DFT results

tetragonal strontium titanate (#140), sodium replacing strontium neighboring a hydrogen interstitial, charge 0, C1 but nearly Cs symmetry by PBEsol at r2SCAN's lattice (remark: the perfect host has unstable modes in r2SCAN) -> length of the defect's H-O bond 0.978 Å, d(H···O) from the defect H to the closest acceptor it faces 2.209 Å
alpha-quartz germanium dioxide (#152), hafnium replacing germanium neighboring a hydrogen interstitial, charge +1, C1 symmetry by DFT (r2SCAN) -> length of the defect's H-O bond 1.011 Å, d(H···O) from the defect H to the closest acceptor it faces 1.623 Å, net spin magnetic moment 0 μ_B
anatase titanium dioxide (#141), magnesium replacing titanium neighboring a hydrogen interstitial, charge -1, C1 but nearly Cs symmetry by PBEsol at r2SCAN's lattice -> length of the defect's H-O bond 0.987 Å, d(H···O) from the defect H to the closest acceptor it faces 2.096 Å